{"formula": "diamond cubic Si", "sg": "Fd-3m", "case": "interstitial Mo, charge +1, spin 1/2, about C3v symmetry, nucleus: Si with 4 Si at 2.35 to 2.46 Å and 1 Mo at 2.72 Å, 2.72 Å from the atom with the most spin, mean of 3 alike", "xc": "r2SCAN on HSE06 geometries", "remark": "sensitive to the k-mesh; the isotropic part lacks core polarization", "isotropic hyperfine interaction with the ²⁹Si nucleus [MHz]": -13.6, "anisotropic part b of the silicon-29 hyperfine interaction (where A∥ = a + 2b) [MHz]": -8.44}